Computed values

gas-phase reaction MoHCp(CO)3 → MoCp(CO)3 + H
functional: a collision-limit estimate on PBE0-D3(BJ) with Lindemann falloff
remark: not checked against measurements
log10 of an upper bound on the rate constant in s⁻¹ (300 °C, in 100 Pa of N2): -8.8

amorphous In-Ga oxide (In:Ga = 3:1), In atom (bonded to 6 O at 2.11 to 2.32 Å), defect-free, quenched sample 3
functional: r2SCAN with semicore states
remark: such values missed their lab check, which had only other elements; a learned potential made the glass
quadrupole coupling C_Q of ¹¹⁵In: 205 MHz

isolated Ru adatom on a 1T-HfS$_{2}$ monolayer
functional: r2SCAN+rVV10
remark: this method missed its lab check on barriers; a lower route may have been missed
hopping diffusion barrier in the easiest direction: 1.315 eV

a-HfO$_{2}$ (6.7 OH/nm²), C atom (bonded to 3 H and C; the lower in binding energy of 2 such) of intact adsorbed iPrOH, surface coverage 0.84 nm⁻²
functional: r2SCAN on r2SCAN+rVV10 geometries
remark: one small patch, and a learned potential made the glass
Bader charge of C (ground state): 0.01 e
Bader charge of C (with the core hole, counting its charge): -1.11 e
adsorbate's gain of Bader electrons with the core hole (which overstates the charge transfer): 0.09

heavily molybdenum-doped SnO$_{2}$ (P42/mnm) with 2.08% tin-site substitution (5.7×10²⁰ cm⁻³), neutral dopants on a regular lattice, r2SCAN cell of the dopant-free crystal, SOC off
functional: TASK on r2SCAN geometries
remark: not checked against measurements
shift of the valence band edge on doping (aligned at the host's cores): 0.002 eV
spectral weight kept by the valence band edge: 100 %
share of the valence band edge on Mo: 0.0 %
spin splitting of the valence band edge (minority minus majority): -0.001 eV
shift of the conduction band edge on doping (aligned at the host's cores): 0.072 eV
spectral weight kept by the conduction band edge: 98 %

P substituting for one Si atom at a depth of 2.5 Å in Si-terminated tetragonal WSi$_{2}$(112)
functional: RPBE on rescaled rev-vdW-DF2 geometries
remark: the same calculation in rev-vdW-DF2 missed its lab check on pure metals
substitution energy (P taken from gaseous PH3 minus 3/2 H2, Si returned to solid Si): 0.23 eV
segregation energy (from the like site 4.4 Å deep, negative if this site is favored): -0.01 eV

indium arsenide in F$\bar{4}$3m, cubic, substitutional Sn solute on the In site at a coherent (111) twin boundary, rotation-type twin, total supercell charge +1
functional: PBEsol on r2SCAN geometries
remark: not checked against measurements
segregation energy (on the site nearest the fault plane, negative if bound, from the side of the polar fault on which the guest's energy is lower): 0.007 eV
segregation energy (on the lowest site near the fault, negative if bound, from the side of the polar fault on which the guest's energy is lower): -0.003 eV

anatase TiO2 with 1 Zr for Ti in 8 formula units, (001) film at +2% biaxial strain, space group P2, the ideal anatase cell's axes a ≤ b, single domain at 0 K and fixed strain
functional: DFT (LDA)
remark: the same calculation in r2SCAN+rVV10 missed its lab check; the cell is polar, so this may be a frozen ferroelectric's response
lowest principal static permittivity: 26.7
middle principal static permittivity: 83.1
highest principal static permittivity: 94.7

Hf$_{0.5}$Zr$_{0.5}$O$_{2}$ (polar orthorhombic, No. 29) doped with Ga on 6.25% of cation sites and F on 3.12% of anion sites, cell relaxed to zero stress, single Hf$_{15}$Zr$_{15}$Ga$_{2}$O$_{62}$F$_{2}$ SQS, all units switched together through Pbcm, oxygen penetrating the cation planes
functional: DFT (LDA)
remark: the same calculation in r2SCAN+rVV10 missed its lab check; real films switch at far lower fields
intrinsic coercive field from the path's steepest slope (forward): 14.0 MV/cm
intrinsic coercive field from the path's steepest slope (backward): 14.6 MV/cm

boron nitride in F$\bar{4}$3m, cubic, Na$_{B}$ defect
functional: DD-RSH-CAM
remark: this charge state isn't settled
distance from the Na atom to its nearest neighbour, N (charge -1): 1.85 Å
displacement of the Na atom from the lattice site (charge -1): 0.13 Å
distance from the Na atom to its nearest neighbour, N (charge -2): 1.87 Å
displacement of the Na atom from the lattice site (charge -2): 0.00 Å

gas-phase dissociation GaH2(SiMe3)⁻ → GaH(SiMe3) + H⁻
functional: ωB97M-V//ωB97X-D3(BJ)
remark: not checked against measurements
dissociation energy at 0 K: 3.05 eV

bond cleavage in CHCHCHCC* yielding CHCHCH* and C2* on a hexagonal MoSi$_{2}$(10$\bar{1}$1) surface terminated by Si atoms
functional: harmonic transition-state theory on optB88-vdW//rev-vdW-DF2
remark: the same calculation in rev-vdW-DF2 missed its lab check on barriers
log10 of the forward rate constant in s⁻¹ (200 °C): -11.2
log10 of the forward rate constant in s⁻¹ (300 °C): -7.0
log10 of the forward rate constant in s⁻¹ (400 °C): -4.0
log10 of the backward rate constant in s⁻¹ (300 °C, per site at unit coverages): -2.8

adsorbed MoONCl on β-phase Mo$_{2}$N(001) with a mixed Mo–N termination
functional: rev-vdW-DF2
net Bader charge on the adsorbate: -1.20 e
work function change on adsorption (one adsorbate per 1.08 nm²): 0.74 eV
highest harmonic wavenumber of the adsorbate: 751 cm-1

adsorbed CH$_{3}$C(CH$_{2}$)C(CH$_{2}$)(CH$_{3}$)O on Ru(10$\bar{1}$1)
functional: RPBE//rev-vdW-DF2
remark: the same calculation in rev-vdW-DF2 missed its lab check
formation energy (against CH4(g), H2O(g) and H2(g)): 6.39 eV

reactant complex of the gas-phase oxidative addition RhCp(CO) + SiH2Cl2 → RhH(SiHCl2)Cp(CO), singlet state
functional: PBE0-D3(BJ)//ωB97X-D3(BJ)
remark: not checked against measurements
enthalpy at 298 K relative to the separated reactants: -91.4 kJ/mol

the gas-phase protolysis SiHCl3 + CH3OH → SiHCl2OCH3 + HCl
functional: transition-state theory with Eckart tunneling on r2SCAN-D4//ωB97X-D3(BJ)
remark: the same calculation in ωB97M-V missed its lab check on rates
log10 of the rate constant in cm³ molecule⁻¹ s⁻¹ (100 °C, high-pressure limit): -20.5
log10 of the rate constant in cm³ molecule⁻¹ s⁻¹ (200 °C, high-pressure limit): -19.2
log10 of the rate constant in cm³ molecule⁻¹ s⁻¹ (300 °C, high-pressure limit): -18.3
log10 of the rate constant in cm³ molecule⁻¹ s⁻¹ (400 °C, high-pressure limit): -17.7

Si-terminated NiSi$_{2}$(111) slab carrying adsorbed Ni(CH$_{3}$CH(CH$_{3}$)NC(CH$_{2}$)NCH(CH$_{3}$)CH$_{3}$)
functional: rev-vdW-DF2
Ni-N bond length within the adsorbate: 2.11 Å

gaseous IrCl4, name: iridium tetrachloride
functional: ωB97M-V//ωB97X-D3(BJ)
ground-state spin multiplicity: 4

ZnInGaO4 in R3m, Sb on In's site, ordered model, charge +2, no free-carrier scattering, averaged over directions
functional: PBEsol (partly with r2SCAN force constants) + T-matrix and Boltzmann transport
remark: the same calculation in r2SCAN missed its lab check on dopants that give free carriers; the defect's scattering is probably a little low; the real, disordered material conducts heat much less well
lattice thermal conductivity at 300 K (1e17 defects/cm³): 23.2 W/(m K)
lattice thermal conductivity at 300 K (1e18 defects/cm³): 23.2 W/(m K)
lattice thermal conductivity at 300 K (1e19 defects/cm³): 23.0 W/(m K)
lattice thermal conductivity at 300 K (1e20 defects/cm³): 21.2 W/(m K)
lattice thermal conductivity at 300 K (1e21 defects/cm³): 14.9 W/(m K)

Si$_{36}$F$_{8}$O$_{68}$ model of FSG (SiOF) containing 7 atom % F, one Xe atom
functional: transition-state theory on rev-vdW-DF2 on r2SCAN+rVV10 geometries
remark: not checked against measurements; the glass is a bond-switching model; uncertain by an order of magnitude or more; a real film may be far more permeable
log10 of the permeability in mol/(m s Pa) (dilute gas, 25 °C, median over 5 cells): -39.8
log10 of the permeability in mol/(m s Pa) (dilute gas, 200 °C, median over 5 cells): -30.4
log10 of the permeability in mol/(m s Pa) (dilute gas, 400 °C, median over 5 cells): -25.6
log10 of the permeability in mol/(m s Pa) (dilute gas, 900 °C, median over 5 cells): -20.8

amorphous indium gallium zinc oxide (In:Ga:Zn = 1:1:2 in atomic ratio) with interstitial hydrogen, sample #4, 162 atoms
functional: HSE06 (relaxed in HSE06) + transition-state theory with r2SCAN prefactors
remark: a learned potential made the glass; the activation energy is too high, to judge by measurements
log10 of the defect's diffusivity in cm²/s (charge +1, at 100 °C): -21.9
log10 of the defect's diffusivity in cm²/s (charge +1, at 200 °C): -17.5
log10 of the defect's diffusivity in cm²/s (charge +1, at 300 °C): -14.7
log10 of the defect's diffusivity in cm²/s (charge +1, at 400 °C): -12.7

van der Waals heterostructure of monolayer MoS$_{2}$ on polar monolayer Ga$_{2}$S$_{3}$ (α-In$_{2}$Se$_{3}$ structure), 2×2/√3×√3 stacking, 30° rotation, mismatch taken up by the polar layer, its dipole and fourfold-coordinated side facing MoS$_{2}$
functional: rev-vdW-DF2 with spin-orbit coupling
remark: not checked against measurements
valence band offset (MoS2's edge minus the polar layer's): -0.357 eV
valence band edge of MoS2 relative to the vacuum below the polar layer: -7.374 eV
conduction band offset (MoS2's edge minus the polar layer's): -0.317 eV
conduction band edge of MoS2 relative to the vacuum below the polar layer: -5.694 eV

transfer of one CH$_{3}$CH(CH$_{2}$)CH$_{3}$ ligand from adsorbed Al(CH$_{3}$CH(CH$_{2}$)CH$_{3}$)2(Me-amd) to the Al/Co-terminated CoAl(110) surface to leave adsorbed Al(CH$_{3}$CH(CH$_{2}$)CH$_{3}$)(Me-amd), Me-amd: N,N'-dimethylacetamidinate
functional: optB88-vdW//rev-vdW-DF2
remark: this method puts whole depositions too far uphill; the program warned about an electronic state
reaction energy (each species adsorbed separately): -0.40 eV

Ti(0001) at a terrace loading of 5.1 Cl/nm², etch step *TiCl3 + *Cl → TiCl4(g) (the Ti is an adatom, and takes Cl from the terrace), A = 1.19 nm² per surface cell
functional: r2SCAN+rVV10
remark: not checked against measurements; r2SCAN+rVV10's magnetism here may be an artefact
activation barrier: 0.43 eV
reverse barrier (from the adsorbed products): 0.14 eV
overall barrier (largest rise from any state to a later one, desorption included): 5.52 eV